Calculated properties

the reaction cyclo[C(CH2)CHCHCHCH]* → cyclo[C(CH2)CCHCHCH]* + H* on Sc/Si-terminated ScSi(010) (axes c < a < b)
functional: optB88-vdW//rev-vdW-DF2
remark: not checked against measurements
reaction energy (each species adsorbed separately): 0.49 eV

the reaction W(CH3)* → W(CH2)* + H* on W(110)
functional: optB88-vdW//rev-vdW-DF2
remark: this method puts whole depositions too far uphill
reaction energy (each species adsorbed separately): -0.24 eV

CCCC(ads) → CCC(ads) + C(ads) on Mo(110)
functional: rev-vdW-DF2
remark: not checked against measurements
reaction energy (each species adsorbed separately): -0.03 eV

the reaction CCHCH2CHCCHCH2CO* + O* → CCHCH2CHCCCH2CO* + OH* on Ir(111)
functional: optB88-vdW//rev-vdW-DF2
remark: not checked against measurements
reaction energy (each species adsorbed separately): 0.23 eV

clean copper (111) surface, reaction HfCp2Me2 → C12H15Hf* + H* (by C-H scission; HfCp2Me2 = bis(cyclopentadienyl)dimethylhafnium), 0.88 nm² cell
functional: RPBE//r²SCAN+rVV10
remark: not checked against measurements
reaction energy (from the separated reactants to the adsorbed products, with the surface annealed): 1.58 eV

reaction Co(iPr-amd)2* + O* → Co(CH3CH(CH2)NC(CH3)NCH(CH3)CH3)(iPr-amd)* + OH* on Co(0001), iPr-amd: N,N'-diisopropylacetamidinate
functional: r²SCAN+rVV10//rev-vdW-DF2
remark: this method puts whole depositions too far uphill; its magnetic state may differ from rev-vdW-DF2's
reaction energy (each species adsorbed separately): -0.48 eV

Al(C2H5)Cl* → Al(C2H5)* + Cl* on the Al-terminated RuAl(100) surface
functional: optB88-vdW//rev-vdW-DF2
remark: this method puts whole depositions too far uphill
reaction energy (each species adsorbed separately): 0.44 eV

CCCHCC(ads) → CCHCC(ads) + C(ads) on Ru(10-11)
functional: rev-vdW-DF2
remark: not checked against measurements
reaction energy (each species adsorbed separately): -0.69 eV

CF2O* → CF2* + O* on Rh(111)
functional: optB88-vdW//rev-vdW-DF2
remark: not checked against measurements
reaction energy (each species adsorbed separately): -0.08 eV

the reaction (CH3)3CNH* → (CH3)3CN* + H* on Si-terminated Mo3Si(110)
functional: rev-vdW-DF2
remark: not checked against measurements
reaction energy (each species adsorbed separately): 0.19 eV

PSG with a 1:8 P:Si atomic ratio (modeled as Si32P4O74), reaction Si-O + H2 → Si-H + H-O of one molecule with one Si-O bond, mean over 3 typical bonds
functional: rev-vdW-DF2 on r²SCAN+rVV10 geometries
remark: the same calculation in r2SCAN+rVV10 missed its lab check on reaction energies; the glass is a bond-switching model
reaction energy (from the free gas and the empty glass, negative if favourable): 1.21 eV

amorphous Al2O3 film surface with an areal OH density of 7.2/nm², reaction O-H* + Mo(NtBu)2(NMe2)2 → O-Mo(NtBu)2(NMe2)* + HNMe2 (Mo(NtBu)2(NMe2)2 = bis(tert-butylimido)bis(dimethylamido)molybdenum) at a full inhibitor layer of (dimethylamino)trimethylsilane (bound by SiMe3(NMe2) + H* → SiC3H9* + C2H7N; 2.7 per nm²), less one molecule per cell,, 1.11 nm² cell
functional: r²SCAN+rVV10
remark: not checked against measurements; a surface atom is drawn up, over an unknown barrier; one patch of a glass that a learned potential made; the slab has a lower form
reaction energy (from the separated reactants to the adsorbed products): -1.12 eV
reaction energy (from the separated reactants to the separated products): -0.74 eV

Si(110) surface with each topmost Si atom bonded to one H atom, etch step (*Si)(*SiH)2SiH + H(g) → (*SiH)2SiH2 + *Si• (H• breaking the Si-Si back bond), 1.25 nm² cell
functional: HSE06-D3(BJ)//r²SCAN+rVV10 with a CCSD(T) cluster correction
remark: not checked against measurements
reaction energy (from the separated reactants to the product): -0.90 eV

CH3CH(O)CH2NCH2* → CH3CH(O)CH2NCH* + H* step on the Ni-terminated δ-Ni2Si(100) slab (axes b < a < c)
functional: optB88-vdW//rev-vdW-DF2
remark: not checked against measurements
reaction energy (each species adsorbed separately): 0.16 eV

CH3CH(a) → CH2CH(a) + H(a) on CoSi2(110)-Co/Si
functional: RPBE//rev-vdW-DF2
remark: not checked against measurements
reaction energy (each species adsorbed separately): 0.36 eV

reaction MoCp2* + H* → Mo(Cp)* + CpH* on Si-terminated tetragonal MoSi2(112)
functional: RPBE//rev-vdW-DF2
remark: this method puts whole depositions too far uphill
reaction energy (each species adsorbed separately): -2.35 eV

reaction Cu(P(CH3)3)* → Cu* + P(CH3)3* on Al-terminated θ-CuAl2(001) precovered with 10.9 Al per nm², 1.46 nm² cell
functional: RPBE//rev-vdW-DF2
remark: this method puts whole depositions too far uphill
reaction energy (each species adsorbed separately): -0.17 eV

reaction Ni(iPr-dad)2* → Ni(iPr-dad)* + iPr-dad* on Al/Ni-terminated NiAl(110), iPr-dad: 1,4-diisopropyl-1,4-diazabutadiene
functional: r²SCAN+rVV10//rev-vdW-DF2
remark: this method puts whole depositions too far uphill
reaction energy (each species adsorbed separately): -1.80 eV

(101) surface of α-cristobalite SiO2 with 4.9 Q³ silanols per nm², reaction O-SiH2I* + NH2 → O-SiHI* + NH3 (hydrogen abstraction by a radical; following O-H* + SiH2I2 → O-SiH2I* + HI; the grafted Si is bonded to one O of the surface), 1.63 nm² cell
functional: r²SCAN+rVV10
remark: not checked against measurements
reaction energy (from the separated reactants to the separated products): -0.89 eV
reaction energy (from the separated reactants to the adsorbed products, before desorption): -1.56 eV
desorption energy of the gaseous product: 0.66 eV

the reaction SiI* + H* → HI* + Si* on Co/Si-terminated CoSi(100)
functional: optB88-vdW//rev-vdW-DF2
remark: not checked against measurements
reaction energy (each species adsorbed separately): 1.19 eV

SiH3Cl* ⟶ SiH2Cl* + H* at the Si-terminated (011) facet of RhSi (MnP structure type, lattice constants b < a < c)
functional: r²SCAN+rVV10//rev-vdW-DF2
remark: not checked against measurements
reaction energy (each species adsorbed separately): -1.20 eV

the reaction CHCHCH* → CHCHC* + H* on Hf/N-terminated HfN(100)
functional: RPBE//rev-vdW-DF2
remark: not checked against measurements; the program warned about an electronic state
reaction energy (each species adsorbed separately): 0.74 eV

bond scission in Mo(NH3)F* to give MoF* and NH3* on a β-Mo2N(001) slab terminated by Mo and N atoms
functional: r²SCAN+rVV10//rev-vdW-DF2
remark: this method puts whole depositions too far uphill; the program warned about an electronic state
reaction energy (each species adsorbed separately): -0.26 eV

(2×1)-reconstructed Si0.5Ge0.5(100) with each dimer atom capped by one H, reaction aniline → NHPh* + H* (by N-H scission, opening one of the surface's Si-Ge bonds), 1.22 nm² cell
functional: optB88-vdW//r²SCAN+rVV10
remark: not checked against measurements; one random arrangement of the alloy
reaction energy (from the separated reactants to the adsorbed products): -0.59 eV